{"formula": "Ta₂ZrGe₂Si₄", "sg": "C2, no. 5", "xc": "DFT (PBE)", "average distance from the Zr site to its 14 nearest neighbors [Å]": 2.941}
{"formula": "Mo₂NbZr", "sg": "P2/m, no. 10", "xc": "DFT (PBEsol)", "average distance from the Zr site to its 14 nearest neighbors [Å]": 3.004}